| Formula | System | Method | Remark | Result |
|---|---|---|---|---|
| Al(N(CH3)2)3 adsorbed on Al/Sc-terminated Al3Sc(111) precovered with 3.4 N(CH3)2 per nm² | 2.03 nm² cell | rev-vdW-DF2 | - | net Bader charge on the adsorbate 0.00 e; work function change on adsorption 0.00 eV; highest harmonic wavenumber of the adsorbate 3009 cm-1 |
| MgO | silver on the magnesium site (Ag_Mg), charge -1, atom: Mg with 6 O at 1.95 to 2.12 Å, 4.3 Å from the defect | DFT (r2SCAN) | - | Bader charge of Mg (ground state) 1.66 e; change in the Bader charge of Mg (from the perfect crystal) -0.01 e |
| amorphous In-Ga-Zn oxide (In:Ga:Zn = 1:3:6) | Zn atom (bonded to 4 O; 2.57 Å from the defect) at interstitial H (charge +1; as a hydroxyl; nearest metals Ga at 2.4 Å, Zn at 2.6 Å, Zn at 2.6 Å, Ga at 2.8 Å and Zn at 3.1 Å) | LAK on r²SCAN geometries | such values missed their lab check; a learned potential made the glass | quadrupole coupling C_Q of ⁶⁷Zn 22.3 MHz |
| Si dangling bond back-bonded to two Si and one O near the SiO2/Si(001) interface | 1.2 Å into the Si from interface 1, total charge 0, reaction: Si-H + NH3 → Si-NH2 + H2 | r²SCAN+rVV10 + transition-state theory with a kT/h prefactor | one path at one site in one model; not checked against measurements | log10 of the zero-point-corrected forward rate per second (at 125 °C) 4.9; log10 of the zero-point-corrected forward rate per second (at 400 °C) 8.4; log10 of the zero-point-corrected reverse rate per second (at 125 °C) 1.2; log10 of the zero-point-corrected reverse rate per second (at 400 °C) 6.2 |
| amorphous In-Ga-Zn oxide (In:Ga:Zn = 1:2:1) | O atom (bonded to 1 In, 1 Ga and 1 Zn; 3.05 Å from the defect) at an O vacancy (charge +2; the missing O was bonded to 1 In, 1 Ga and 1 Zn; nearest metals Zn at 2.4 Å, Ga at 2.8 Å, In at 2.9 Å, Ga at 3.1 Å and Ga at 3.2 Å) | HSE06 on r²SCAN geometries | such values missed their lab check; a learned potential made the glass | quadrupole coupling C_Q of ¹⁷O 6.07 MHz |
| zincblende ZnS | platinum on the zinc site (Pt_Zn) | DFT (r2SCAN) | - | distance from the Pt atom to its nearest neighbour, S (charge 0) 2.35 Å; displacement of the Pt atom from the lattice site (charge 0) 0.29 Å; distance from the Pt atom to its nearest neighbour, S (charge -1) 2.30 Å; displacement of the Pt atom from the lattice site (charge -1) 0.71 Å; distance from the Pt atom to its nearest neighbour, S (charge -2) 2.25 Å; displacement of the Pt atom from the lattice site (charge -2) 1.11 Å |
| CH3 on Mo(321) in the presence of preadsorbed acac (1.8 ligands/nm²) | 1.67 nm² cell, acac: acetylacetonate | rev-vdW-DF2 | the layer has a lower arrangement that the search missed | shortest bond from adsorbate C to surface Mo 2.29 Å; longest C-H bond length within the adsorbate 1.13 Å |
| aqueous cleavage of the Si-B bond of SiH2(OH)-BH3⁻ (a cluster model of boron-doped silicon) by HF2⁻ with NH4⁺ | 1 M pre-complexed etchant, +3 explicit H2O, direct reaction, no adduct formed | DLPNO-CCSD(T)/CBS//B3LYP-D4 plus ωB97M-V/SMD solvation | this method missed its lab check | Gibbs energy barrier at 25 °C (largest rise from the reactants or any minimum reached first) 96.1 kJ/mol; log10 of the Eyring rate per bond in s⁻¹ (25 °C, 1 mol/L of preassociated etchant) -4.0 |